Calculated properties

CoGaB2O6 [R-3] by r2SCAN+U => shear modulus μ 136 GPa, tensile modulus 339 GPa, Poisson's coefficient ν 0.25, ρ 4.98 g/cc, bulk modulus 220 GPa, elastic anisotropy (universal index) 0.61
IrNiGe2 [Pmn21] by r²SCAN => minimum Ir–Ge interatomic distance 2.40 Å, minimum Ni–Ge interatomic distance 2.41 Å
In4Ag3PtBa2 [P-4m2] by r²SCAN => lightness in the CIE L*a*b* color space 85, CIE 1976 a* coordinate -1, CIE 1976 b* coordinate 10, C*_ab 10
Cu2RuZr3 [P4/mmm] by r²SCAN => volume 17.3 Å3/atom